First-principles data

HSE06+rVV10 on r2SCAN+rVV10 geometries predicts that a single Ta adatom on free-standing pristine monolayer 1H-WSe2 under 6% biaxial tensile strain (as adsorbed, periodic sheet model with 81 atoms) (remark: the spin state depends on the k-mesh) has an absolute HOMO level on the vacuum scale, atom side of -4.73 eV and an E_LUMO vs. vacuum level on the side with the atom of -4.37 eV. HSE06+rVV10 on r2SCAN+rVV10 geometries predicts that Cs adatom on a free-standing 1H-MoSe2 monolayer with two neighbouring V_Se2 column vacancies, top and bottom Se missing in each (as adsorbed, periodic sheet model with 77 atoms) has an absolute HOMO level on the vacuum scale, atom side of -4.56 eV and an E_LUMO vs. vacuum level on the side with the atom of -3.70 eV.